DFT results

1. atomic N adsorbed on Ir(211) precovered with 9.1 NH per nm², 1.09 nm² cell: RPBE//rev-vdW-DF2 (remark: the same calculation in rev-vdW-DF2 missed its lab check on clean surfaces) formation energy referenced to gas-phase NH3 and H2 1.85 eV, coverage-induced change in adsorption energy from the clean surface (positive if weaker) 1.38 eV
2. interstitial C near the interface of SiO2 on 4H-SiC(11-20), 0.7 Å into the amorphous SiO2 from interface 2, bonded to 1 C + 1 O at charge +2, bonded to 1 O + 2 Si at charge -2, Fermi level at the VBM of 4H-SiC, against graphite: r2SCAN (remark: one site in one model; not checked against measurements) ΔHf (q = +2) 0.16 eV
3. Al(N(CH3)2)Cl on the Al/Ru-terminated RuAl(110) surface: rev-vdW-DF2 (remark: this method missed its lab check) formation energy referenced to solid Al and gas-phase CH4, NH3, HCl and H2 -1.65 eV